First-principles data

We ran r2SCAN meta-GGA on NbRh3Ga2 [P4/mmm] (on the lattice of VRh3Ga2) (remark: without LO-TO splitting) and found that its highest phonon wavenumber at q = 0 (without LO–TO splitting) is 266 1/cm.
When Sc3ZrCu2 [P4/mmm] is calculated with r2SCAN meta-GGA, the a-axis length is 3.225 Å, the lattice parameter c is 11.08 Å, the calculated density is 5.087 g/cm³, the mean NN distance is 2.872 Å, the shortest bond length from Cu to its first coordination sphere is 2.799 Å and the longest Cu–X distance (X = first-shell neighbor) is 2.806 Å.
When HfSSe [Pnma, orthorhombic] is calculated with r2SCAN-L (remark: doubtful: it includes the strain energy of another functional's geometry), the E_form is -1.51 eV atom⁻¹.
When Ba2Sr2Cd4Si3Ge [I4mm, tetragonal] (with the lattice vectors of Ba2Sr2Mg4Si3Ge) is calculated with HSE06 hybrid DFT, the computed E_g is 0.00 eV.
When ScGaN2 [R-3m, rhombohedral] (external pressure of 2.5 GPa) is calculated with r2SCAN meta-GGA, the a-axis length is 3.107 Å, the lattice parameter c is 14.81 Å, the calculated density is 5.739 g/cm³, the mean NN distance is 2.163 Å, the shortest bond length from Sc to its first coordination sphere is 2.209 Å and the longest Sc–X distance (X = first-shell neighbor) is 2.209 Å.
We ran PET-MAD-S 1.6 (machine-learned potential) on SrAgSCl [P4/nmm, tetragonal] (uniaxial strain ε = -2.4% along [001]) and found that its V/N is 22.9 Å³/atom.
When Cu2Al2SeSTe2 [C2, monoclinic] is calculated with HSE06 hybrid DFT, the E_form is -0.66 eV atom⁻¹.
We ran PET-OMAD-S (machine-learned potential) on RbKNaP [P63mc] and found that its C44 is 9.82 GPa, its Poisson's ratio (Voigt–Reuss–Hill average) is 0.252, its longitudinal sound speed in the polycrystalline material is 3.481 km s⁻¹, its aggregate shear-wave velocity V_S is 2.004 km s⁻¹ and its Debye temperature from elastic constants is 209.8 K.
We ran PET-OMat-S (machine-learned potential) on Zr4Pt2CN [P-3m1, trigonal] and found that its bulk modulus B_0 is 167 GPa.
When MgMo2O4 [Fd-3m, cubic] (external pressure of 3 GPa) is calculated with PBEsol+DMFT, the computed E_g is 0.00 eV.
When CuMg2AlS4 [I-4, tetragonal] is calculated with r2SCAN+D4 (remark: without LO-TO splitting), the highest phonon wavenumber at q = 0 (without LO–TO splitting) is 444 1/cm.
We ran HSE06 hybrid DFT on Ga2Se2Te [I41md] (+1% uniaxial strain along [001]) and found that its computed direct gap E_g,dir is 2.623 eV, its E_strained − E_unstrained is 0.357 meV per atom and its σ_uniaxial (tensile > 0) is 0.387 GPa.